cubic perovskite BaNbO3 (Pm-3m) (-1% biaxial strain in the (001) plane) was studied in AM05, where its DOS within ~0.2 eV of E_F equals 0.238 states/eV per atom.
Within DFT-PBE, B1 ScN (-1.2% uniaxial strain along [110]) is found to have a DOS within ~0.2 eV of E_F of 0.022 states/eV per atom, a strain energy of 2.014 meV atom⁻¹ and a uniaxial stress σ (positive in tension) of -4.711 GPa.
Within DFT-r2SCAN, CaZnGeSb2 (P-6m2, no. 187) is found to have a DOS within ~0.2 eV of E_F of 0.293 states/eV per atom.
Ir3Ga (P63/mmc, no. 194) was studied in DFT-PBEsol, where its DOS within ~0.2 eV of E_F equals 0.998 states/eV per atom.
Within DFT-PBEsol, CoAuSn8 (C222, no. 21) (-1% uniaxial strain along [100]) is found to have a DOS within ~0.2 eV of E_F of 0.390 states/eV per atom, a strain energy of 0.810 meV atom⁻¹ and a uniaxial stress σ (positive in tension) of -1.016 GPa.
Within DFT-PBEsol, Cu4CoNiSn2 (Amm2, no. 38) (+2.4% uniaxial strain along [001]) is found to have a DOS within ~0.2 eV of E_F of 0.582 states/eV per atom.
Within SCAN, SnReS3Se (P3m1, no. 156) (+1.2% uniaxial strain along [0001]) is found to have a DOS within ~0.2 eV of E_F of 0.416 states/eV per atom.
Within LAK, δ′-Ti2N (I41/amd) (at 7.5 GPa) is found to have a DOS within ~0.2 eV of E_F of 0.403 states/eV per atom.
Cu2CdSnO4 (I4mm) (at 10 GPa) was studied in optB88-vdW, where its DOS within ~0.2 eV of E_F equals 0.381 states/eV per atom.
PbSiCSn (R3m, no. 160) was studied in DFT (LDA), where its DOS within ~0.2 eV of E_F equals 0.313 states/eV per atom and its ⟨v_F⟩ equals 9.132 10⁵ m/s.
AgTaW2 (Cmm2, no. 35) was studied in WC, where its DOS within ~0.2 eV of E_F equals 0.587 states/eV per atom and its ⟨v_F⟩ equals 4.938 10⁵ m/s.
Ta4GeC3 (P-43m, no. 215) was studied in DFT-r2SCAN, where its DOS within ~0.2 eV of E_F equals 0.337 states/eV per atom.